{"formula": "MgNiGa", "sg": "Imma, orthorhombic", "xc": "r²SCAN", "absorption of a small sphere in water (400 to 700 nm) [μm²/μm³]": 17, "absorption of a small sphere in water (700 to 1350 nm) [μm²/μm³]": 4.6}
{"formula": "WMo5", "sg": "C2/m", "xc": "r²SCAN", "absorption of a small sphere in water (400 to 700 nm) [μm²/μm³]": 9.0, "absorption of a small sphere in water (700 to 1350 nm) [μm²/μm³]": 4.7}
{"formula": "SmMo6S8", "sg": "R-3", "xc": "r²SCAN", "absorption of a small sphere in water (400 to 700 nm) [μm²/μm³]": 7.8, "absorption of a small sphere in water (700 to 1350 nm) [μm²/μm³]": 1.2}
{"formula": "Cu2TiSb", "sg": "P4/mmm, tetragonal", "xc": "r²SCAN", "absorption of a small sphere in water (400 to 700 nm) [μm²/μm³]": 12, "absorption of a small sphere in water (700 to 1350 nm) [μm²/μm³]": 6.0}
{"formula": "Hf2NbVGe2", "sg": "Immm, orthorhombic", "xc": "r²SCAN", "absorption of a small sphere in water (400 to 700 nm) [μm²/μm³]": 14, "absorption of a small sphere in water (700 to 1350 nm) [μm²/μm³]": 4.7}
{"formula": "TaRh2Te6", "sg": "C2/m", "xc": "r2SCAN+rVV10", "absorption of a small sphere in water (400 to 700 nm) [μm²/μm³]": 16, "absorption of a small sphere in water (700 to 1350 nm) [μm²/μm³]": 6.0}
{"formula": "W4Rh5Cu", "sg": "Pmmm", "xc": "r²SCAN", "absorption of a small sphere in water (400 to 700 nm) [μm²/μm³]": 8.9, "absorption of a small sphere in water (700 to 1350 nm) [μm²/μm³]": 3.3}
{"formula": "Ca2MgAg3", "sg": "P63/mmc", "xc": "r²SCAN", "absorption of a small sphere in water (400 to 700 nm) [μm²/μm³]": 42, "absorption of a small sphere in water (700 to 1350 nm) [μm²/μm³]": 2.5}
{"formula": "IrAl2", "sg": "Pnma, orthorhombic", "xc": "r²SCAN", "absorption of a small sphere in water (400 to 700 nm) [μm²/μm³]": 13, "absorption of a small sphere in water (700 to 1350 nm) [μm²/μm³]": 6.6}
{"formula": "Y2Pt2Au", "sg": "P4/mbm, tetragonal", "xc": "r²SCAN", "absorption of a small sphere in water (400 to 700 nm) [μm²/μm³]": 18, "absorption of a small sphere in water (700 to 1350 nm) [μm²/μm³]": 6.5}
{"formula": "La2Ni4AuP3", "sg": "P-4m2", "xc": "r²SCAN", "absorption of a small sphere in water (400 to 700 nm) [μm²/μm³]": 17, "absorption of a small sphere in water (700 to 1350 nm) [μm²/μm³]": 6.5}
{"formula": "SrPtSb", "sg": "P-6m2, hexagonal", "xc": "r2SCAN+rVV10", "absorption of a small sphere in water (400 to 700 nm) [μm²/μm³]": 22, "absorption of a small sphere in water (700 to 1350 nm) [μm²/μm³]": 6.2}
{"formula": "Ti4RhPd3", "sg": "P4/mmm, tetragonal", "xc": "r²SCAN", "absorption of a small sphere in water (400 to 700 nm) [μm²/μm³]": 16, "absorption of a small sphere in water (700 to 1350 nm) [μm²/μm³]": 5.1}
{"formula": "Pd6Ge2P", "sg": "P-62m, hexagonal", "xc": "r²SCAN", "absorption of a small sphere in water (400 to 700 nm) [μm²/μm³]": 16, "absorption of a small sphere in water (700 to 1350 nm) [μm²/μm³]": 4.5}
{"formula": "LaYPtZn", "sg": "Amm2, orthorhombic", "xc": "r²SCAN", "absorption of a small sphere in water (400 to 700 nm) [μm²/μm³]": 26, "absorption of a small sphere in water (700 to 1350 nm) [μm²/μm³]": 5.2}
{"formula": "Y2AgGe3", "sg": "Fmmm", "xc": "r²SCAN", "absorption of a small sphere in water (400 to 700 nm) [μm²/μm³]": 14, "absorption of a small sphere in water (700 to 1350 nm) [μm²/μm³]": 4.5}
{"formula": "RuPt2Al3", "sg": "P4/mmm, tetragonal", "xc": "r²SCAN", "absorption of a small sphere in water (400 to 700 nm) [μm²/μm³]": 23, "absorption of a small sphere in water (700 to 1350 nm) [μm²/μm³]": 6.0}
{"formula": "Au2SnSb", "sg": "Pmmm", "xc": "r²SCAN", "absorption of a small sphere in water (400 to 700 nm) [μm²/μm³]": 6.6, "absorption of a small sphere in water (700 to 1350 nm) [μm²/μm³]": 1.8}
{"formula": "NiRuCuSi", "sg": "F-43m", "xc": "r²SCAN", "absorption of a small sphere in water (400 to 700 nm) [μm²/μm³]": 17, "absorption of a small sphere in water (700 to 1350 nm) [μm²/μm³]": 5.1}
{"formula": "Mg4PdGa3", "sg": "P4/mmm, tetragonal", "xc": "r²SCAN", "absorption of a small sphere in water (400 to 700 nm) [μm²/μm³]": 14, "absorption of a small sphere in water (700 to 1350 nm) [μm²/μm³]": 1.3}
{"formula": "CaPd2Al9", "sg": "I41/amd, tetragonal", "xc": "r²SCAN", "absorption of a small sphere in water (400 to 700 nm) [μm²/μm³]": 11, "absorption of a small sphere in water (700 to 1350 nm) [μm²/μm³]": 2.7}
{"formula": "Ca2BN2", "sg": "I4/mmm", "xc": "r²SCAN", "absorption of a small sphere in water (400 to 700 nm) [μm²/μm³]": 23, "absorption of a small sphere in water (700 to 1350 nm) [μm²/μm³]": 8.7}
{"formula": "Mg3IrAg2In3", "sg": "P-62m, hexagonal", "xc": "r²SCAN", "absorption of a small sphere in water (400 to 700 nm) [μm²/μm³]": 13, "absorption of a small sphere in water (700 to 1350 nm) [μm²/μm³]": 3.3}
{"formula": "PdPtZn3Sn2", "sg": "P63/mmc, hexagonal", "xc": "r²SCAN", "absorption of a small sphere in water (400 to 700 nm) [μm²/μm³]": 17, "absorption of a small sphere in water (700 to 1350 nm) [μm²/μm³]": 4.9}